Within r2SCAN-D4//ωB97X-D3(BJ), the gas-phase reaction HfCp2Cl2 + cyclo[OSiH2OSiH2] → Hf(OSiH2OSiH2(cyclo[CHCHCHCHCH]))CpCl2 (second reactant: a molecular model of a siloxane ring of two Si; surface modeled: silica) (remark: not checked against measurements) is found to have a reaction enthalpy at 298 K of -80.5 kJ/mol. Within PW6B95-D3(BJ)//ωB97X-D3(BJ), the gas-phase protolysis YCp3 + HCl → YCp2Cl + CpH (remark: the same calculation in ωB97M-V missed its lab check on transition metals' reaction enthalpies) is found to have a reaction enthalpy at 298 K of -37.4 kJ/mol. the gas-phase ligand exchange PtHCl(CO)2 + BH3 → PtH2(CO)2 + BH2Cl was studied in r2SCAN-D4//ωB97X-D3(BJ) (remark: not checked against measurements), where its reaction enthalpy at 298 K equals -58.1 kJ/mol. the gas-phase proton-transfer reaction BBr₃ + PH₃ → BBr₂PH₂ + HBr was studied in CCSD(T)//ωB97X-D3(BJ), where its reaction enthalpy at 298 K equals 45.0 kJ/mol. the gas-phase ligand exchange Ru(MeCp)2 + Al(CH3)3 → Ru(MeCp)(CH3) + Al(MeCp)(CH3)2 was studied in PBE0-D3(BJ)//ωB97X-D3(BJ) (remark: not checked against measurements), where its reaction enthalpy at 298 K equals 297.0 kJ/mol. Within PW6B95-D3(BJ)//ωB97X-D3(BJ), the gas-phase reaction Hf(N(CH3)2)3Cp + Si(NH2)4 → Hf(N(CH3)2)2(NH2)Cp + Si(NH2)3(N(CH3)2) (second reactant: a molecular model of an amino group; surface modeled: silicon nitride) (remark: not checked against measurements) is found to have a reaction enthalpy at 298 K of 3.8 kJ/mol. the gas-phase ligand-exchange reaction MoH₂Cl₂ + AlH₃ → MoH₃Cl + AlH₂Cl was studied in PBE0-D3(BJ)//ωB97X-D3(BJ) (remark: not checked against measurements), where its reaction enthalpy at 298 K equals -10.6 kJ/mol. the gas-phase abstraction Al(CH3CH(CH3)O)(CH3)2 + H → Al(CH3CH(CH3)O)(CH2)(CH3) + H2 was studied in CCSD(T)//ωB97X-D3(BJ), where its reaction enthalpy at 298 K equals -23.0 kJ/mol. the bimolecular gas-phase abstraction step NH₂ + Zn(CH₃)₂ → NH₃ + Zn(CH₂)(CH₃) was studied in PW6B95-D3(BJ)//ωB97X-D3(BJ), where its reaction enthalpy at 298 K equals -25.6 kJ/mol. the gas-phase proton-transfer reaction Al(CH₃)₂(OH) + H₂O → Al(CH₃)(OH)₂ + CH₄ was studied in r2SCAN-D4//ωB97X-D3(BJ), where its reaction enthalpy at 298 K equals -144.8 kJ/mol. the gas-phase protolysis NiCl2 + (CH3)2NNH2 → Ni(CH3N(CH3)NH)Cl + HCl was studied in PBE0-D3(BJ)//ωB97X-D3(BJ) (remark: the same calculation in ωB97M-V missed its lab check on transition metals' reaction enthalpies; a ground state's spin is unsure), where its reaction enthalpy at 298 K equals 39.1 kJ/mol. the gas-phase proton-transfer reaction Pt(CH₃)(OH)(CO)₂ + H₂O → Pt(OH)₂(CO)₂ + CH₄ was studied in r2SCAN-D4//ωB97X-D3(BJ) (remark: the same calculation in ωB97M-V missed its lab check on transition metals' reaction enthalpies), where its reaction enthalpy at 298 K equals -12.4 kJ/mol. Within PBE0-D3(BJ)//ωB97X-D3(BJ), the Nb((CH₃)₃CN)(N(CH₃)₂)3 + Si₂H₆ → Nb(SiH₃NC(CH₃)₃)(N(CH₃)₂)3(SiH₃) addition channel in the gas phase (remark: not checked against measurements) is found to have a reaction enthalpy at 298 K of -3.9 kJ/mol. the CoH(tmeda)Cl + Al(CH₃)₂Cl product channel of the gas-phase Co(tmeda)Cl₂ + AlH(CH₃)₂ reaction (tmeda: tetramethylethylenediamine) was studied in ωB97M-V//ωB97X-D3(BJ) (remark: not checked against measurements), where its reaction enthalpy at 298 K equals 8.4 kJ/mol, its Gibbs energy of reaction at 100 °C and 1 bar equals 4.0 kJ/mol, its Gibbs energy of reaction at 200 °C and 1 bar equals 2.5 kJ/mol, its Gibbs energy of reaction at 300 °C and 1 bar equals 0.8 kJ/mol and its Gibbs energy of reaction at 400 °C and 1 bar equals -0.9 kJ/mol. Within r2SCAN-D4//ωB97X-D3(BJ), the gas-phase insertion reaction of SiHCl with TaF₅ giving Ta(SiHClF)F₄ (remark: the same calculation in ωB97M-V missed its lab check on transition metals' reaction enthalpies) is found to have a reaction enthalpy at 298 K of -155.2 kJ/mol. the vapor-phase protonolysis of Hf(N(CH₃)₂)4 with H₂O₂, yielding Hf(N(CH₃)₂)3(OOH) + HN(CH₃)₂ was studied in PW6B95-D3(BJ)//ωB97X-D3(BJ) (remark: the same calculation in ωB97M-V missed its lab check on transition metals' reaction enthalpies), where its reaction enthalpy at 298 K equals -79.6 kJ/mol.